Computed values

amorphous SiO2 with 4.1 OH per 100 Å² of surface, reaction O-[C4H12NSi]* + AlMe3 → O-AlMe2* + [C4H12NSi]Me (AlMe3 = trimethylaluminium) at a full inhibitor layer of bis(dimethylamino)dimethylsilane (bound by SiMe2(NMe2)2 + H* → SiC4H12N* + C2H7N; 2.1 per nm²), less one molecule per cell,, 1.45 nm² cell, gas at 10 Pa / transition-state theory on r2SCAN+rVV10 (remark: not checked against measurements; one patch of a glass that a learned potential made; the reference layer relaxed to a lower form; the slab has a lower form; with estimated vibrations) / log10 of the pre-exponential factor for the reaction from the adsorbed state in s⁻¹ at 250 °C 13.1 / log10 of the rate constant from the adsorbed state in s⁻¹ at 250 °C -7.4
hexagonal Ru (space group P63/mmc, no. 194), in tension along [2-1-10], other stresses relaxed / RPBE (remark: the same calculation in r2SCAN missed its lab check) / ideal strength in tension (first peak of the true stress vs. strain curve) 27.5 GPa
InGaZnO4 in the amorphous phase, Zn atom (neighbours O at 1.89, 1.91, 1.99 and 2.14 Å; nearest metal Zn at 2.83 Å; 2.48 Å from the defect) at an O vacancy (charge +2; the missing O was bonded to 1 In and 2 Zn; nearest metals In at 2.2 Å, Zn at 2.4 Å, Zn at 2.5 Å, Ga at 2.7 Å and Ga at 2.8 Å) / HSE06 ΔSCF on r2SCAN geometries (remark: not checked against measurements; a learned potential made the glass; without the cell's charged background, about 0.2 eV higher per unit of positive charge) / Zn 2p XPS binding energy shift vs. the mean over Zn atoms in the defect-free film 0.32 eV
bixbyite In2O3 (space group Ia-3), Mn migration by the interstitial mechanism, path: the lowest for long-range travel, charge +3 / r2SCAN (remark: depends on the cell's size; a rival form or path lies close; the supercell may bias an open shell's anisotropy; not checked against measurements) / migration energy E_m at ΔV/V_0 = -1.5% (hydrostatic) 0.829 eV / migration energy E_m at ΔV/V_0 = +1.5% (hydrostatic) 0.660 eV / migration energy at -2% biaxial strain in the (001) plane for the most favorable orientation 1.023 eV / migration energy at +2% biaxial strain in the (001) plane for the most favorable orientation 0.740 eV / minimum hopping barrier among orientations at ε = -1% under uniaxial stress σ ∥ [110] 0.818 eV / minimum hopping barrier among orientations at ε = +1% under uniaxial stress σ ∥ [110] 0.745 eV
intermediate formed when WF6 undergoes gas-phase ligand exchange with TiCl4 to yield WClF5 and TiCl3F, singlet, with both the old and the new bonds / PW6B95-D3(BJ)//ωB97X-D3(BJ) (remark: not checked against measurements) / relative enthalpy ΔH at 298 K (isolated reactants taken as zero) 47.5 kJ mol⁻¹
reaction MoHCp(CO)3(g) + 10/3 O3(g) → Mo(s) + 5 CO2(g) + 3 CO(g) + 3 H2(g) / rev-vdW-DF2 (remark: this method missed its lab check, putting depositions too far uphill) / ΔE_elec of reaction -21.84 eV / Gibbs reaction energy at 200 °C, all gases at 1 bar each -26.46 eV / Gibbs reaction energy at 300 °C, all gases at 1 bar each -27.33 eV / Gibbs reaction energy at 400 °C, all gases at 1 bar each -28.20 eV
gaseous BeH2, name: beryllium dihydride / ωB97M-V without VV10//ωB97X-D3(BJ) / dipole moment 0.00 D
free pair of neutral magnesium and xenon atoms, lowest electronic state found, relative to the separate atoms / scalar-relativistic CCSD(T) (remark: not checked against measurements) / pair interaction energy at an interatomic distance of 1.1 Å 84.46 eV / pair interaction energy at an interatomic distance of 1.2 Å 60.58 eV / pair interaction energy at an interatomic distance of 1.3 Å 44.26 eV / pair interaction energy at an interatomic distance of 1.4 Å 32.52 eV / pair interaction energy at an interatomic distance of 1.5 Å 23.87 eV / pair interaction energy at an interatomic distance of 1.6 Å 17.48 eV